Compound & System & Theory & Remark & Result \\
\hline
solid La(bipy)(hfac)3 & molecular crystal, space group P-1, 4 formula units per primitive cell, hypothetical packing copied from the Tb analogue, an ordered model of a disordered crystal & PBE0-D4//rev-vdW-DF2 & the same calculation in rev-vdW-DF2 missed its lab check on differences between like compounds & E_sub (no ZPE or thermal corrections) 152.8 kJ/mol; estimated sublimation enthalpy ΔH_sub at 298 K (static ΔE_sub − 2RT) 147.8 kJ/mol; D4 contribution to ΔE_sub (static) 178.1 kJ/mol \\
solid Yb(C11H21Si2)3 (C11H21Si2 has SMILES C[Si](C)(C)c1cc[c-]([Si](C)(C)C)c1) & molecular crystal, space group P21/c, 4 formula units per primitive cell & r²SCAN+rVV10//rev-vdW-DF2 & the same calculation in rev-vdW-DF2 missed its lab check on differences between like compounds & E_sub (no ZPE or thermal corrections) 180.3 kJ/mol; estimated sublimation enthalpy ΔH_sub at 298 K (static ΔE_sub − 2RT) 175.3 kJ/mol \\